Calculated properties

We ran ωB97M-V/SMD//B3LYP-D4 with no outer waters on the aqueous equilibrium [Zn(NH2OH)2(H2O)4]²⁺ + NH2OH ⇌ [Zn(NH2OH)3(H2O)3]²⁺ + H2O (ligand, in any protonation state: hydroxylamine) (remark: this method missed its lab check; the method's mean absolute error on like measurements is 9.3 log units; a structure keeps a stray imaginary mode) and found that its log K for binding at 25 °C is 1.6 and its ΔG°_rxn(25 °C) is -9.0 kJ/mol.

We ran PBEsol ΔSCF on r2SCAN geometries on a substitutional Te dopant next to a substitutional Zn dopant (TeSi–ZnSi) in diamond cubic Si (charge 0, atom: Te with 3 Si at 2.59 Å and 1 Zn at 2.67 Å, part of the defect) (remark: such values missed their lab check, which had only other elements; one k-point can split like atoms by about 0.3 eV) and found that its Te 3d core-level shift with respect to Te_Si in the +2 charge state is -0.92 eV.